We ran HSE06 on Co$_{4}$Cu$_{3}$TlO$_{12}$ (Im$\bar{3}$) and found that its computed smallest direct band-gap energy E$_{g}$,dir is 1.95 eV, its computed band gap including spin-orbit coupling is 1.92 eV and its computed lowest direct energy gap with spin–orbit effects is 1.92 eV.